TASK run on substitutional tin (Sn_Zn) near the interface in an amorphous Al2O3-on-InGaZn4O7 stack, both layers amorphous, within a-InGaZn4O7, 1.4 Å beyond interface 2, first shell of 4 O (remark: one site in one model; a metastable level in HSE06; the same calculation in HSE06 missed its lab check) finished: (+1/0) charge transition level above the VBM of amorphous InGaZn4O7 = 1.10 eV